Simulation summary

When chalcopyrite Ga0.5Al0.5As(102) surface (GaAlAs2 termination above GaAlAs2, from the bulk band edges) is calculated with r2SCAN, the CBM depth below vacuum is 3.6 eV.

When the (101) surface of MgSnP2 [I-42d] (ending in half a plane of P over Mg, P and Sn, from the bulk band edges) is calculated with HSE06, the CBM depth below vacuum is 3.1 eV.